Calculations on Au3 Zn7 (space group No. 12) with DFT-r2SCAN yield a small-sphere absorption in water over the 400–700 nm range of 11 μm²/μm³ and a small-sphere absorption in water over the 700–1350 nm range of 1.8 μm²/μm³.

Calculations on Ni2In-type MnNiGa with DFT-r2SCAN yield a small-sphere absorption in water over the 400–700 nm range of 19 μm²/μm³ and a small-sphere absorption in water over the 700–1350 nm range of 7.7 μm²/μm³.

Calculations on Bi5 In5 Sn2 (space group No. 12) with r2SCAN+rVV10 yield a small-sphere absorption in water over the 400–700 nm range of 7.5 μm²/μm³ and a small-sphere absorption in water over the 700–1350 nm range of 1.6 μm²/μm³.

Calculations on Mo3 Nb2 V3 (space group No. 71) with DFT-r2SCAN yield a small-sphere absorption in water over the 400–700 nm range of 11 μm²/μm³ and a small-sphere absorption in water over the 700–1350 nm range of 3.6 μm²/μm³.

Calculations on Ru2GeSb (space group Pmc21) with DFT-r2SCAN yield a small-sphere absorption in water over the 400–700 nm range of 9.9 μm²/μm³ and a small-sphere absorption in water over the 700–1350 nm range of 3.6 μm²/μm³.

Calculations on HfZr2TiN (space group P4/mmm) with DFT-r2SCAN yield a small-sphere absorption in water over the 400–700 nm range of 15 μm²/μm³ and a small-sphere absorption in water over the 700–1350 nm range of 5.7 μm²/μm³.

With DFT-r2SCAN, we obtain for Al1 N1 Ti3 (space group No. 63) a small-sphere absorption in water over the 400–700 nm range of 15 μm²/μm³ and a small-sphere absorption in water over the 700–1350 nm range of 5.3 μm²/μm³.

With DFT-r2SCAN, we obtain for Ag1 Ga4 Y5 (space group No. 123) a small-sphere absorption in water over the 400–700 nm range of 14 μm²/μm³ and a small-sphere absorption in water over the 700–1350 nm range of 3.6 μm²/μm³.

With DFT-r2SCAN, we obtain for Ag2 In1 (space group No. 15) a small-sphere absorption in water over the 400–700 nm range of 14 μm²/μm³ and a small-sphere absorption in water over the 700–1350 nm range of 2.9 μm²/μm³.

With DFT-r2SCAN, we obtain for Ca1 La1 Pt1 Si3 (space group No. 69) a small-sphere absorption in water over the 400–700 nm range of 12 μm²/μm³ and a small-sphere absorption in water over the 700–1350 nm range of 5.8 μm²/μm³.

Calculations on Hf2 Rh1 Zr3 (space group No. 65) with DFT-r2SCAN yield a small-sphere absorption in water over the 400–700 nm range of 15 μm²/μm³ and a small-sphere absorption in water over the 700–1350 nm range of 4.4 μm²/μm³.

Calculations on Ba1 S2 Y1 (space group No. 160) with r2SCAN+rVV10 yield a small-sphere absorption in water over the 400–700 nm range of 14 μm²/μm³ and a small-sphere absorption in water over the 700–1350 nm range of 28 μm²/μm³.

With r2SCAN+rVV10, we obtain for Ca1 Se4 Sn3 (space group No. 65) a small-sphere absorption in water over the 400–700 nm range of 9.1 μm²/μm³ and a small-sphere absorption in water over the 700–1350 nm range of 2.4 μm²/μm³.

Calculations on NdPdSb (space group P63/mmc) with DFT-r2SCAN yield a small-sphere absorption in water over the 400–700 nm range of 15 μm²/μm³ and a small-sphere absorption in water over the 700–1350 nm range of 3.3 μm²/μm³.

With r2SCAN+rVV10, we obtain for KTlTe5 (space group Cm) a small-sphere absorption in water over the 400–700 nm range of 15 μm²/μm³ and a small-sphere absorption in water over the 700–1350 nm range of 3.0 μm²/μm³.

Calculations on Mg1 Pt6 Sb1 (space group No. 225) with DFT-r2SCAN yield a small-sphere absorption in water over the 400–700 nm range of 10 μm²/μm³ and a small-sphere absorption in water over the 700–1350 nm range of 4.7 μm²/μm³.

Calculations on Ir1 Mg1 P1 (space group No. 62) with DFT-r2SCAN yield a small-sphere absorption in water over the 400–700 nm range of 14 μm²/μm³ and a small-sphere absorption in water over the 700–1350 nm range of 5.5 μm²/μm³.

Calculations on SrAuAl (space group P63/mmc) with DFT-r2SCAN yield a small-sphere absorption in water over the 400–700 nm range of 44 μm²/μm³ and a small-sphere absorption in water over the 700–1350 nm range of 9.8 μm²/μm³.

Calculations on A15 V3Al with DFT-r2SCAN yield a small-sphere absorption in water over the 400–700 nm range of 11 μm²/μm³ and a small-sphere absorption in water over the 700–1350 nm range of 4.2 μm²/μm³.

With DFT-r2SCAN, we obtain for Au2 Cs4 H1 Rb1 (space group No. 12) a small-sphere absorption in water over the 400–700 nm range of 11 μm²/μm³ and a small-sphere absorption in water over the 700–1350 nm range of 20 μm²/μm³.

Calculations on Ge1 Ta1 V1 (space group No. 129) with DFT-r2SCAN yield a small-sphere absorption in water over the 400–700 nm range of 12 μm²/μm³ and a small-sphere absorption in water over the 700–1350 nm range of 5.0 μm²/μm³.

With DFT-r2SCAN, we obtain for CaY2Zn2 (space group Cmcm) a small-sphere absorption in water over the 400–700 nm range of 20 μm²/μm³ and a small-sphere absorption in water over the 700–1350 nm range of 7.4 μm²/μm³.

Calculations on Sc4Ni2PtCu (space group R-3m) with DFT-r2SCAN yield a small-sphere absorption in water over the 400–700 nm range of 24 μm²/μm³ and a small-sphere absorption in water over the 700–1350 nm range of 7.6 μm²/μm³.

Calculations on Mo1 Nb1 W1 (space group No. 156) with DFT-r2SCAN yield a small-sphere absorption in water over the 400–700 nm range of 10 μm²/μm³ and a small-sphere absorption in water over the 700–1350 nm range of 3.9 μm²/μm³.

With DFT-r2SCAN, we obtain for Al2 Hf1 Zr1 (space group No. 38) a small-sphere absorption in water over the 400–700 nm range of 15 μm²/μm³ and a small-sphere absorption in water over the 700–1350 nm range of 6.2 μm²/μm³.

Calculations on ScMgZr (space group P4/nmm) with DFT-r2SCAN yield a small-sphere absorption in water over the 400–700 nm range of 15 μm²/μm³ and a small-sphere absorption in water over the 700–1350 nm range of 4.4 μm²/μm³.

With DFT-r2SCAN, we obtain for Li3SmSb2 (space group P-3m1) a small-sphere absorption in water over the 400–700 nm range of 11 μm²/μm³ and a small-sphere absorption in water over the 700–1350 nm range of 2.3 μm²/μm³.

With DFT-r2SCAN, we obtain for Ge2 Ir2 La1 (space group No. 129) a small-sphere absorption in water over the 400–700 nm range of 17 μm²/μm³ and a small-sphere absorption in water over the 700–1350 nm range of 5.5 μm²/μm³.

With DFT-r2SCAN, we obtain for B2 Ru5 Ta3 (space group No. 127) a small-sphere absorption in water over the 400–700 nm range of 5.6 μm²/μm³ and a small-sphere absorption in water over the 700–1350 nm range of 1.7 μm²/μm³.

With DFT-r2SCAN, we obtain for Ti2Pd9Pt (space group P4/mmm) a small-sphere absorption in water over the 400–700 nm range of 9.8 μm²/μm³ and a small-sphere absorption in water over the 700–1350 nm range of 2.7 μm²/μm³.

With DFT-r2SCAN, we obtain for Ga1 Ni1 Sc1 (space group No. 62) a small-sphere absorption in water over the 400–700 nm range of 17 μm²/μm³ and a small-sphere absorption in water over the 700–1350 nm range of 6.5 μm²/μm³.

Calculations on Nb2 Ru2 Y1 (space group No. 139) with DFT-r2SCAN yield a small-sphere absorption in water over the 400–700 nm range of 9.6 μm²/μm³ and a small-sphere absorption in water over the 700–1350 nm range of 6.0 μm²/μm³.